ordered W0.5Mo0.5 [#65], (100) surface, 4.7-Å-thick slab by PBEsol -> electronic DOS in a window of about ±0.2 eV centered on the Fermi energy 1.980 states/eV per atom
Al3Cu2Ir [#65], (010) surface, 12.5-Å-thick slab by PBEsol -> electronic DOS in a window of about ±0.2 eV centered on the Fermi energy 0.301 states/eV per atom
PtTe2 [P-3m1], (10-10) surface, 14.0 Å film by PBE -> electronic DOS in a window of about ±0.2 eV centered on the Fermi energy 0.394 states/eV per atom
Ti, (10-10) film, about 13 Å thick, with Al for the outermost Ti by PBE -> electronic DOS in a window of about ±0.2 eV centered on the Fermi energy 0.973 states/eV per atom
HfNbSe2Te2 [#10] by PBE -> electronic DOS in a window of about ±0.2 eV centered on the Fermi energy 0.550 states/eV per atom
HfNTi [#65], (010) surface, 3.8-Å-thick slab by PBE -> electronic DOS in a window of about ±0.2 eV centered on the Fermi energy 1.027 states/eV per atom
CoNiSi4 [#123], (101) surface, 9.3-Å-thick slab by LDA -> electronic DOS in a window of about ±0.2 eV centered on the Fermi energy 0.239 states/eV per atom
alpha-NiS [P63/mmc], (10-10) surface, 9.0 Å film by PBE -> electronic DOS in a window of about ±0.2 eV centered on the Fermi energy 0.753 states/eV per atom
HfO4V [#65], (010) surface, 13.2-Å-thick slab by r²SCAN -> electronic DOS in a window of about ±0.2 eV centered on the Fermi energy 0.154 states/eV per atom, spin polarisation in the vicinity of the Fermi level 100 %, max. atomic spin moment ms 0.883 μ_B
GeSiW [#107], (100) surface, 6.6-Å-thick slab by PBE -> electronic DOS in a window of about ±0.2 eV centered on the Fermi energy 0.766 states/eV per atom
ordered FeGe0.5Si0.5 [#4] by LDA -> electronic DOS in a window of about ±0.2 eV centered on the Fermi energy 0.811 states/eV per atom, spin polarisation in the vicinity of the Fermi level -74.48 %, max. atomic spin moment ms 1.166 μ_B
gallium antimonide [#205], (001) surface, 11.3-Å-thick slab by PBE (remark: doubtful) -> electronic DOS in a window of about ±0.2 eV centered on the Fermi energy 0.067 states/eV per atom
beta-MoGe2 [I4/mmm] by PBE -> electronic DOS in a window of about ±0.2 eV centered on the Fermi energy 0.254 states/eV per atom, mean carrier speed at the Fermi energy 3.870 10⁵ m/s
AgCuIn4 [I422], (100) surface, 6.8 Å film by PBEsol (remark: doubtful) -> electronic DOS in a window of about ±0.2 eV centered on the Fermi energy 0.410 states/eV per atom
1T-vanadium disulfide [#164] by r²SCAN -> electronic DOS in a window of about ±0.2 eV centered on the Fermi energy 0.732 states/eV per atom, mean carrier speed at the Fermi energy 3.085 10⁵ m/s
3R-niobium disulfide [#160] by optB88-vdW -> electronic DOS in a window of about ±0.2 eV centered on the Fermi energy 0.887 states/eV per atom, mean carrier speed at the Fermi energy 2.423 10⁵ m/s
Hg2Th, thin (11-20)-oriented layer, approximately 7 Å thick by rev-vdW-DF2 -> electronic DOS in a window of about ±0.2 eV centered on the Fermi energy 1.000 states/eV per atom
CSTa2 [#166], (11-20) surface, 11.3-Å-thick slab by r²SCAN -> electronic DOS in a window of about ±0.2 eV centered on the Fermi energy 0.455 states/eV per atom
HfN2Ta [#187], (11-20) surface, 4.6-Å-thick slab by PBE -> electronic DOS in a window of about ±0.2 eV centered on the Fermi energy 0.719 states/eV per atom
bcc tungsten, (111) surface, 7.4-Å-thick slab by LDA -> electronic DOS in a window of about ±0.2 eV centered on the Fermi energy 0.816 states/eV per atom
L12 ZnPt3 [Pm-3m], (111) surface, 9.1 Å film by PBE -> electronic DOS in a window of about ±0.2 eV centered on the Fermi energy 1.040 states/eV per atom
tin, thin (100)-oriented layer, approximately 9 Å thick by PBE -> electronic DOS in a window of about ±0.2 eV centered on the Fermi energy 0.485 states/eV per atom
PtTe [R-3m], (11-20) surface, 6.0 Å film by PBEsol -> electronic DOS in a window of about ±0.2 eV centered on the Fermi energy 0.691 states/eV per atom
MnPtSb [F-43m], (110) surface, 4.4 Å film by r2SCAN+rVV10 -> electronic DOS in a window of about ±0.2 eV centered on the Fermi energy 0.697 states/eV per atom, spin polarisation in the vicinity of the Fermi level 34.39 %, max. atomic spin moment ms 4.229 μ_B
ordered NiGe0.5Si0.5 [#11], (010) surface, 5.1-Å-thick slab by r²SCAN -> electronic DOS in a window of about ±0.2 eV centered on the Fermi energy 0.425 states/eV per atom
Hf3C2N [I4/mmm], (001) surface, 13.7 Å film by LDA (VWN) -> electronic DOS in a window of about ±0.2 eV centered on the Fermi energy 0.165 states/eV per atom
B2 AlPd, (110) surface, 6.5-Å-thick slab by RPBE -> electronic DOS in a window of about ±0.2 eV centered on the Fermi energy 0.452 states/eV per atom
CaGa2 [#194] by r²SCAN -> electronic DOS in a window of about ±0.2 eV centered on the Fermi energy 0.100 states/eV per atom
NbW [#65], (100) surface, 4.8-Å-thick slab by PBEsol -> electronic DOS in a window of about ±0.2 eV centered on the Fermi energy 1.402 states/eV per atom
CoGeNiSi [#31], (010) surface, 10.5-Å-thick slab by PBE -> electronic DOS in a window of about ±0.2 eV centered on the Fermi energy 0.677 states/eV per atom
HfZrSi2 [Pmc21] by PBE -> electronic DOS in a window of about ±0.2 eV centered on the Fermi energy 0.250 states/eV per atom
In3Lu [#221] by PBEsol -> electronic DOS in a window of about ±0.2 eV centered on the Fermi energy 0.421 states/eV per atom